Calculated properties

CaZr2Pd2 (space group I4/mmm); HISS; cell volume per atom: 23.3 Å3/atom
LiNaSe (space group P4/nmm, No. 129); DFT (PBEsol); εs: 10.1
GeSi7C8 (space group R3m); GFN1-xTB (tight binding); theoretical smallest direct gap: 2.878 eV
BrClILi₃ (space group Cc, No. 9), under biaxial strain of -1.5% in the (100) plane; hybrid DFT (HSE06); theoretical band gap: 5.47 eV
ordered SnS₀.₅Se₁.₅ (space group C2, No. 5); DFT (r2SCAN); mean distance between the tin site and the 4 closest atoms: 2.514 Å
C₄SiTaTi₂ (space group P3m1, No. 156), at p = 4.5 GPa; DFT (PBEsol); theoretical band gap: 0.00 eV
AuMgSe₄Zn₂ (space group I4̄2m, No. 121), under biaxial strain of -1.2% in the (001) plane; DFT (PBEsol); electronic DOS in a window of about ±0.2 eV centered on the Fermi energy: 0.540 states/eV per atom; strain energy per atom: 0.872 meV atom⁻¹; average in-plane stress (tensile positive): -0.565 GPa
Ir₂RuSi₂ (space group P3̄m1, No. 164); DFT (LDA); theoretical band gap: 0.00 eV
ZrSe₂ (zirconium diselenide) (space group R3̄m, No. 166), at p = 1 GPa; rev-vdW-DF2; cell volume per atom: 25.3 Å3/atom
NbCo4Al (space group F-43m); DFT (PBEsol); compression modulus: 241 GPa
YHfZr2 (space group P4/mmm); HISS+SOC; lowest optical phonon frequency at Γ (imaginary shown as negative): -143.3 cm^-1
GeSn₂ (space group P3m1, No. 156), +1.5% uniaxial strain parallel to [0001]; MS-PBEl; electronic DOS in a window of about ±0.4 eV centered on the Fermi energy: 0.141 states/eV per atom